Computed values

1. Pt(cyclo[C(CH2)CHCHCHCH])(CH3)3 on Pt(111): rev-vdW-DF2 (remark: an adsorbate's ring lies on the surface, and has nearly left its metal) shortest Pt(adsorbate)–Pt(surface) bond length 2.66 angstrom, shortest adsorbate-to-substrate C–Pt bond distance 2.07 angstrom, longest C-C bond length in the adsorbate 1.50 angstrom, maximum Pt-C bond length within the adsorbate 2.23 angstrom